CHGNet 0.3.0 (machine-learned potential) run on BaMnFeP2O8 (R3) (remark: not the ground state) finished: volume = 13.1 Å3/atom
SevenNet-0 (machine-learned potential) run on BaMgBi2 (I4/mmm) finished: volume = 35.6 Å3/atom
PET-OMat-S (machine-learned potential) run on PdBaO3 (P63/mmc) finished: lowest optical phonon frequency at Γ (imaginary shown as negative) = -57.03 cm-1
LAK run on NbTi2Sb (Ama2), -0.75% biaxial strain in the (001) plane finished: average DOS within approximately ±0.2 eV of the Fermi level = 1.209 states/eV per atom
HSE06 run on SnGeO2 (Pc), +1% biaxial strain in the (010) plane finished: optical absorption threshold at 10 per micron = 3.654 eV, reflectance at 589 nm = 18.55 %, optical constant n at 589 nm = 2.513, extinction coefficient k at 589 nm = 0.000, optical constant n at 193 nm = 1.757, extinction coefficient k at 193 nm = 1.284
LDA run on NiPt (R-3m), no spin finished: volume = 12.7 Å3/atom
PBEsol run on Cr2Cu2Sr2TeS5 (Pm), on the lattice of Ba2Cu2Cr2TeS5 finished: K_0 = 46 GPa
LDA run on PtAuBi2 (P-3m1) finished: volume = 23.8 Å3/atom
r2SCAN run on PbGeSi4N8 (I-4), +3% shear strain between [100] and [001] finished: strain energy = 4.650 meV/atom, τ = 4.619 GPa
SG4 run on Ru6Rh (R-3m) finished: average DOS within approximately ±0.2 eV of the Fermi level = 1.046 states/eV per atom
GW (G₀W₀@HSE06) run on HfSiO4 (hafnium(IV) silicate) (F-43m) finished: calculated VBM–CBM gap = 7.61 eV; vs observed: HfSiO4 (amorphous): band gap = 6.0 eV
Stillinger-Weber (force field) run on Hg3Cd3TeS3Se2 (Cm) finished: K_0 = 56 GPa